Simulation summary

crystal; symmetry; case; theory; result
Cd4SeTeS2; Amm2, orthorhombic; -1.6% (100) biaxial strain; r2SCAN meta-GGA; "a 4.402 Å; unit cell dimension b 8.523 Å; c-axis lattice parameter 12.00 Å; calculated density 5.314 g/cm^3; average nearest-neighbor distance 2.593 Å; minimum first-shell coordination distance d_min of Se 2.647 Å"
Ga5NiPdSr; Imm2, orthorhombic; -; DFT (PBEsol); "a 4.024 Å; unit cell dimension b 7.141 Å; c-axis lattice parameter 9.907 Å; calculated density 7.015 g/cm^3; average nearest-neighbor distance 2.502 Å; minimum first-shell coordination distance d_min of Ni 2.272 Å"